{"formula": "otherwise H-terminated Si(110)", "case": "band of the symmetric Si-Cl stretch of Cl bonded to Si (mixed with the Si-Si stretch of SiH bonded to two Cl and Si; one mode per cell) at the reacting site after the step SiH2Cl2(g) → SiHCl2* + H* (at two bonded surface atoms (bare Si and bare Si)), supercell cross-section 1.3 nm²", "xc": "PBEsol", "remark": "not checked against measurements; the product may have lower forms; rough, from few k-points", "infrared intensity (per cell, summed over both in-plane directions) [km/mol]": 2.1}
{"formula": "β-Si3N4(0001) with 6.0 NH2 and 6.0 NH per nm²", "case": "band of the rock of NH2 bonded to Si (the higher in wavenumber of 2 such; 4 modes per cell) at the reacting site after the step N-H* + MoF6 → N-MoF5* + HF, 1.5 nm² cell", "xc": "rev-vdW-DF2", "remark": "not checked against measurements; the product may have lower forms", "infrared intensity (per cell, field normal to the surface) [km/mol]": 14}
{"formula": "hydroxylated monoclinic HfO2(-111), with 2.3 terminal OH and 2.3 bridging OH per nm²", "case": "band of the bend of OH bonded to two Hf (the lower in wavenumber of 2 such; 3 modes per cell), 1.3 nm² cell", "xc": "PBEsol", "remark": "not checked against measurements; rough, from few k-points", "infrared intensity (per cell, summed over both in-plane directions) [km/mol]": 470}
{"formula": "hydroxylated α-Al2O3(0001) surface with 15.3 bridging OH groups per nm²", "case": "band of the O-H stretch of hydrogen-bonded OH bonded to two Al (one mode per cell) at the reacting site after the step O-HfCl3* + H2O → O-HfCl2(OH)* + HCl (earlier: HfCl4 binds at O-H and loses Cl as HCl), supercell cross-section 1.4 nm²", "xc": "PBEsol", "remark": "not checked against measurements; the product may have lower forms", "infrared intensity (per cell, field normal to the surface) [km/mol]": 120}
{"formula": "α-quartz SiO2(10-10) with 7.6 vicinal silanols per nm²", "case": "band of the bend of OH bonded to Si (mixed with the motion of the slab's own bonds; 10 modes per cell), 1.3 nm² cell", "xc": "r2SCAN+rVV10", "remark": "not checked against measurements", "infrared intensity (per cell, field normal to the surface) [km/mol]": 490}
{"formula": "H-terminated Ge(100)-(2×1) (one H per dimer atom)", "case": "band of the torsion of CH3 bonded to N (4 modes per cell) at the reacting site after the step Ge-H* + Hf(NEtMe)4 → Ge-Hf(NEtMe)3* + HNEtMe, supercell cross-section 1.3 nm²", "xc": "rev-vdW-DF2", "remark": "not checked against measurements; the product may have lower forms", "infrared intensity (per cell, field normal to the surface) [km/mol]": 4.9}
{"formula": "mixed adlayer of H2S, SH and H on sphalerite-structure ZnS(110), formed by adsorbing one molecule per top-layer Zn and dissociating a third of the molecules", "case": "band of the S-H stretch of SH bonded to Zn (the lower in wavenumber of 2 such; one mode per cell), supercell cross-section 1.2 nm²", "xc": "PBEsol", "remark": "not checked against measurements; rough, from few k-points", "infrared intensity (per cell, summed over both in-plane directions) [km/mol]": 640}